Simulation summary

HfZr2Se6 (Immm) | DFT-PBEsol (remark: doubtful) | density of states within about 0.2 eV of the Fermi level 0.362 states/eV per atom
1T-hafnium(IV) telluride (P-3m1) | rev-vdW-DF2 | elastic constant C13 11.77 GPa | elastic constant C33 40.81 GPa | elastic constant C44 17.28 GPa | Poisson's ratio (Hill average) 0.194
ZrSn2SiO8 (Cmm2) | MACE-MPA-0 (machine-learned potential) | bulk modulus 195 GPa
Bi2Sb4Te9 (P-3m1), under biaxial strain of -1.5% in the (0001) plane | PBE+D3(BJ) (remark: doubtful: the gap is so narrow that the bands may be crossed or inverted) | calculated smallest direct gap 0.077 eV
ScGa3O6 (Cm), under biaxial strain of +2% in the (001) plane | PET-OMAD-S (machine-learned potential) | energy relative to the unstrained cell 5.028 meV/atom | mean in-plane stress, positive in tension 4.011 GPa
Sc2LuAlO6 (P-6m2), uniaxial ε_[0001] = +3%, ε_⊥ = 0 | DFT-PBEsol | mean electron effective mass 0.59 m_e
lithium niobate-type zinc metagermanate, (0001) plane strained biaxially by +2%, remaining dimensions unchanged | DFT-PBEsol | mean electron effective mass 0.20 m_e
SnGeO4 (Cmmm), under uniaxial strain of +2% in the [001] direction | DFT-PBE | longest distance from Sn to its first shell of neighbours 2.095 Å | mean transverse strain -0.700 %